According to HSE06 on r²SCAN geometries, a Ga atom (bonded to 4 O; 2.16 Å from the defect) at an O vacancy (charge +2; the missing O was bonded to 1 In, 1 Ga and 1 Zn; nearest metals Ga at 2.2 Å, In at 2.3 Å, Zn at 2.3 Å, Zn at 2.7 Å and Zn at 3.2 Å) in amorphous InGaZnO4 generated with a cooling rate of 3 K/ps (remark: such values missed their lab check; a learned potential made the glass) has a quadrupole coupling C_Q of ⁷¹Ga of 31.2 MHz.
At the LAK on r²SCAN geometries level, a Ga atom (bonded to 5 O; 2.61 Å from the defect) at an O vacancy holding two H (charge 0; as two H on metals; the missing O was bonded to 2 Ga and 2 Zn; nearest metals Zn at 1.8 Å, Ga at 2.0 Å, Ga at 2.1 Å, Zn at 2.3 Å and Ga at 3.3 Å) in a-Ga-Zn-O (cation ratio Ga:Zn = 5:1) (remark: such values missed their lab check; a learned potential made the glass) shows a quadrupole coupling C_Q of ⁷¹Ga of 23.6 MHz.
At the LAK on r²SCAN geometries level, a Ga atom (bonded to 4 O; 3.66 Å from the defect) at interstitial H (charge -1; as H on metal; nearest metals Zn at 1.7 Å, Ga at 1.7 Å, Ga at 3.1 Å, Ga at 3.4 Å and Zn at 3.5 Å) in amorphous indium gallium zinc oxide with an atomic ratio of In:Ga:Zn = 2:2:1 (remark: such values missed their lab check; a learned potential made the glass; usually not the lowest form at this charge) shows a quadrupole coupling C_Q of ⁷¹Ga of 16.0 MHz.
According to LAK on r²SCAN geometries, a Ga atom (bonded to 4 O; 3.36 Å from the defect) at interstitial H (charge -1; as H on metal; nearest metals Ga at 1.6 Å, Ga at 2.5 Å, In at 2.7 Å, Ga at 2.9 Å and Ga at 3.4 Å) in amorphous indium gallium zinc oxide with an atomic ratio of In:Ga:Zn = 1:4:1 (remark: such values missed their lab check; a learned potential made the glass; usually not the lowest form at this charge) has a quadrupole coupling C_Q of ⁷¹Ga of -14.4 MHz.
According to LAK on r²SCAN geometries, a Ga atom (with a share of the trapped electrons; neighbours O at 1.90, 1.90 and 1.95 Å; nearest metal In at 2.60 Å; 2.38 Å from the defect) at interstitial H (charge -1; as a hydroxyl; nearest metals Ga at 2.4 Å, In at 2.5 Å, Ga at 2.8 Å, Ga at 2.9 Å and In at 3.0 Å) in amorphous indium gallium zinc oxide with an atomic ratio of In:Ga:Zn = 1:2:1 (remark: such values missed their lab check; a learned potential made the glass; it may ionize in a larger cell; metals trap two of the electrons, and in HSE06 such forms are almost never as stable as charge +1; includes a lasting rearrangement of the glass) has a quadrupole coupling C_Q of ⁷¹Ga of -19.9 MHz and a field-gradient asymmetry η of 0.68.
At the HSE06 on r²SCAN geometries level, a Ga atom (neighbours O at 1.85, 1.89 and 1.93 Å; H at 1.69 and 1.81 Å; nearest metal Ga at 3.15 Å; 1.57 Å from the defect) at an O vacancy holding two H (charge 0; as two H on metals; the missing O was bonded to 3 Ga; nearest metals Ga at 1.6 Å, Ga at 1.8 Å, Ga at 2.7 Å, Ga at 2.8 Å and Ga at 3.4 Å) in am-Ga2O3 (remark: such values missed their lab check; a learned potential made the glass) shows a quadrupole coupling C_Q of ⁷¹Ga of -14.1 MHz and a field-gradient asymmetry η of 0.30.
According to r²SCAN, a Ga atom (neighbours O at 1.80, 1.83, 1.86 and 1.89 Å; nearest metal Ga at 3.13 Å; 2.51 Å from the defect) at interstitial H (charge +1; as a hydroxyl; nearest metals Ga at 2.5 Å, In at 2.7 Å, In at 3.0 Å, In at 3.3 Å and Zn at 3.5 Å) in amorphous indium gallium zinc oxide with an atomic ratio of In:Ga:Zn = 2:1:1 (remark: such values missed their lab check; a learned potential made the glass) has a quadrupole coupling C_Q of ⁷¹Ga of 20.8 MHz and a field-gradient asymmetry η of 0.42.
According to HSE06 on r²SCAN geometries, a Ga atom (bonded to 4 O at 1.79 to 1.90 Å) in amorphous In-Ga oxide (In:Ga = 1:5) (defect-free, quenched sample 1) (remark: such values missed their lab check; a learned potential made the glass) has a quadrupole coupling C_Q of ⁷¹Ga of -24.0 MHz.
At the r²SCAN level, a Ga atom (with a share of the trapped electrons; neighbours O at 1.84, 1.91 and 1.92 Å; nearest metal In at 2.62 Å; 1.52 Å from the defect) at an O vacancy (charge 0; the missing O was bonded to 2 In and 1 Ga; nearest metals Ga at 1.5 Å, In at 1.7 Å, In at 2.7 Å, Ga at 3.1 Å and Ga at 3.2 Å) in a-In-Ga-O (cation ratio In:Ga = 1:1) (remark: such values missed their lab check; a learned potential made the glass) shows a quadrupole coupling C_Q of ⁷¹Ga of -17.4 MHz and a field-gradient asymmetry η of 0.30.
At the HSE06 on r²SCAN geometries level, a Ga atom (bonded to 4 O; 3.14 Å from the defect) at an O vacancy holding two H (charge +2; as one H on metal and a hydroxyl; the missing O was bonded to 1 In and 3 Zn; nearest metals Zn at 1.9 Å, Zn at 2.0 Å, Zn at 2.4 Å, In at 2.6 Å and Ga at 3.1 Å) in amorphous indium gallium zinc oxide with an atomic ratio of In:Ga:Zn = 1:1:4 (remark: such values missed their lab check; a learned potential made the glass) shows a quadrupole coupling C_Q of ⁷¹Ga of 10.7 MHz.
At the LAK on r²SCAN geometries level, a Ga atom (with a share of the trapped electrons; neighbours O at 1.82, 1.86 and 1.90 Å; nearest metal In at 2.60 Å; 3.54 Å from the defect) at an O vacancy holding one H (charge -1; as H on metal; the missing O was bonded to 1 In, 1 Ga and 1 Zn; nearest metals Zn at 1.8 Å, In at 2.3 Å, Ga at 2.8 Å, Zn at 3.2 Å and Ga at 3.5 Å) in amorphous indium gallium zinc oxide with an atomic ratio of In:Ga:Zn = 1:3:2 (remark: such values missed their lab check; a learned potential made the glass; metals trap two of the electrons, and in HSE06 such forms are almost never as stable as charge +1; includes a lasting rearrangement of the glass; the sign means little, as η is near 1) shows a quadrupole coupling C_Q of ⁷¹Ga of 13.6 MHz and a field-gradient asymmetry η of 0.94.
According to r²SCAN with semicore states, a Ga atom (bonded to 4 O at 1.81 to 1.89 Å) in a-Ga-Zn-O (cation ratio Ga:Zn = 2:1) (pristine, quenched model 1) (remark: such values missed their lab check; a learned potential made the glass) has a quadrupole coupling C_Q of ⁷¹Ga of 18.5 MHz.
At the r²SCAN level, a Ga atom (bonded to 5 O at 1.80 to 2.07 Å) in a-In-Ga-O (cation ratio In:Ga = 2:1) (pristine, quenched model 1) (remark: such values missed their lab check; a learned potential made the glass) shows a quadrupole coupling C_Q of ⁷¹Ga of -16.1 MHz and a field-gradient asymmetry η of 0.26.
At the LAK on r²SCAN geometries level, a Ga atom (bonded to 4 O; 3.85 Å from the defect) at interstitial H (charge -1; as H on metal; nearest metals Ga at 1.6 Å, Ga at 2.2 Å, Ga at 3.0 Å, Zn at 3.1 Å and Zn at 3.3 Å) in a-Ga-Zn-O (cation ratio Ga:Zn = 1:1) (remark: such values missed their lab check; a learned potential made the glass; usually not the lowest form at this charge) shows a quadrupole coupling C_Q of ⁷¹Ga of -7.4 MHz.
At the HSE06 on r²SCAN geometries level, a Ga atom (bonded to 4 O; to 5 O without the defect; 3.79 Å from the defect) at an O vacancy (charge +2; the missing O was bonded to 1 Ga and 2 Zn; nearest metals Ga at 1.8 Å, Zn at 2.6 Å, Zn at 3.0 Å, Zn at 3.3 Å and Zn at 3.5 Å) in amorphous indium gallium zinc oxide with an atomic ratio of In:Ga:Zn = 1:3:6 (remark: such values missed their lab check; a learned potential made the glass; includes a lasting rearrangement of the glass) shows a quadrupole coupling C_Q of ⁷¹Ga of 17.9 MHz.
At the HSE06 on r²SCAN geometries level, a Ga atom (bonded to 4 O at 1.83 to 1.89 Å) in amorphous indium gallium zinc oxide with an atomic ratio of In:Ga:Zn = 1:1:2 (pristine, quenched model 2) (remark: such values missed their lab check; a learned potential made the glass) shows a quadrupole coupling C_Q of ⁷¹Ga of 10.5 MHz.